Formula	Symmetry	System	Functional	Remark	Result
tetragonal SrCuGe	P4/nmm	Li on the Cu site (Li$_{\mathrm{Cu}}$), 1 in 8	r2SCAN	-	substitution energy -0.37 eV
monoclinic Ti$_{2}$NbGe	P2$_{1}$/m	-	BEEF-vdW	-	density of states within about 0.4 eV of the Fermi level 0.896 states/eV per atom
trigonal CoNi$_{6}$Ge$_{4}$	P3m1	neutral Ge vacancy defect (Vac$_{\mathrm{Ge}}$) (next to 10 Ni), 33-atom cell, from the pure elements	PBEsol	-	defect formation energy 1.57 eV
rhombohedral ordered Hg$_{0.75}$Zn$_{0.25}$Te(11-20)	R3m	9.1 Å film	N12	-	electron affinity 3.88 eV
monoclinic CuAsO$_{4}$	C2/c	neutral Cu on the As site (Cu$_{\mathrm{As}}$), 36-atom cell	GW (G0W0@r2SCAN)	-	calculated widest gap near the Fermi level 1.249 eV; calculated gap between filled and empty levels 1.249 eV
Hf2SnSe6	P-31m	sheet, 2 layers	r2SCAN+D3(BJ)	-	electron affinity 5.69 eV
NbAsSe$_{5}$	-	Ti on the Nb site (Ti$_{\mathrm{Nb}}$) in a sheet, 1 in 4	r2SCAN	-	lattice constant a 3.612 Å; lattice constant b 10.98 Å; height between the outermost atoms 7.511 Å; mean distance from the doped site to its 8 nearest neighbours 2.670 Å; change in area per atom -0.021 %
hcp Al	P6$_{3}$/mmc	substitutional Au impurity (Au$_{\mathrm{Al}}$), 1 in 36	HSE06	doubtful	density of states within about 0.4 eV of the Fermi level 0.323 states/eV per atom
rhombohedral PtN$_{2}$O$_{2}$	R-3m	Au on the Pt site (Au$_{\mathrm{Pt}}$), 1 in 7	LDA+U	-	calculated gap between filled and empty levels 0.000 eV
tetragonal CaY$_{2}$O$_{2}$(100)	I4/mmm	3.9 Å film	LDA	doubtful	density of states within about 0.2 eV of the Fermi level 0.907 states/eV per atom
trigonal Ti$_{3}$GaCN	P-3m1	Sn on the Ga site (Sn$_{\mathrm{Ga}}$), 1 in 8	PBEsol	-	density of states within about 0.4 eV of the Fermi level 0.397 states/eV per atom
trigonal Ni$_{6}$AuAg$_{3}$In$_{2}$	P3m1	-	r2SCAN	-	lattice constant a 4.935 Å; lattice constant c 8.960 Å
tetragonal ordered KCaP$_{0.5}$As$_{0.5}$	P4mm	neutral Ca vacancy defect (Vac$_{\mathrm{Ca}}$), 24-atom cell, from the pure elements	r2SCAN+D3(BJ)-ATM	doubtful: it includes the strain energy of another functional's geometry	defect formation energy 4.51 eV
ordered SnS$_{1.5}$Te$_{0.5}$	-	Sb on the S site (Sb$_{\mathrm{S}}$) (site 2 of 3) in a sheet, 1 in 18	TM	doubtful	work function 5.54 eV
BaMgO2	P4/nmm	-	MACE-MPA-0 (machine-learned potential)	-	volume 15.8 Å³ per atom
trigonal Sr$_{9}$Sn$_{3}$O$_{2}$	P-3m1	-	MACE-MPA-0 (machine-learned potential)	-	bulk modulus 36 GPa
monoclinic ordered SnS$_{1.2}$Se$_{0.8}$	C2/m	freestanding sheet, 2 layers	PET-OMat-S+D3(BJ) (machine-learned potential)	-	cleavage energy 0.35 J/m²
Cs2PbCl2Br2	I4/mmm	(100) surface, 14.0 Å film	HSE06	-	electron affinity 2.21 eV
monoclinic NbTeI$_{3}$	P2/c	freestanding sheet, 2 layers	rev-vdW-DF2	-	ionization potential 5.22 eV
orthorhombic W$_{3}$RhB$_{3}$	Cmcm	C on the B site (C$_{\mathrm{B}}$) (next to 2 B), 1 in 18	PET-OMAD-S (machine-learned potential)	-	substitution energy 2.32 eV
orthorhombic ZrTiN(100)	Pmmn	9.5 Å film	LDA	doubtful: it includes the strain energy of another functional's geometry	surface energy 2.70 J/m²
WIrCo2	Cmcm	(110) surface, 9.1 Å film	HSE06	doubtful: it includes the strain energy of another functional's geometry	surface energy 2.04 J/m²
trigonal ordered Ta$_{1.5}$Nb$_{1.5}$WC$_{2}$	P3m1	neutral Ta vacancy defect (Vac$_{\mathrm{Ta}}$) (site 2 of 3), 48-atom cell	r2SCAN	-	density of states within about 0.4 eV of the Fermi level 0.407 states/eV per atom
rhombohedral Sc$_{2}$PBi(11-20)	R-3m	7.6 Å film	PBEsol	-	work function 4.01 eV